Calculated properties

compound & system & functional & remark & energy with respect to the bulk monoclinic (P21/c) phase and isolated H$_{2}$O at 0 K [meV per cation] \\
\hline
a free-standing (111) film of 3 cation layers cut from monoclinic (P21/c) ZrO2 & with 4 H2O taken up on each face per 49 Å² cell & one-shot HSE06 on r²SCAN+rVV10 orbitals and geometries & not checked against measurements & -39.7 \\